Calculated properties

When the aqueous conversion of [Co(C4H5O6)(H2O)4]²⁺ (octahedral, singlet, ligand bound by 1 alcohol OH and 1 carboxyl O, protonated at alcohol O, carboxyl O and coordinated alcohol O) to [Co(C4H5O6)(H2O)5]²⁺ (octahedral, quintet, ligand bound by 1 carboxyl O, protonated at alcohol O and carboxyl O ×2) (balanced by liquid water; ligand, in any protonation state: L-tartrate) is calculated with r2SCAN-D4/SMD//B3LYP-D4 with no outer waters (remark: not checked against measurements), the standard Gibbs energy change (ΔG°, 25 °C) is 83.6 kJ/mol.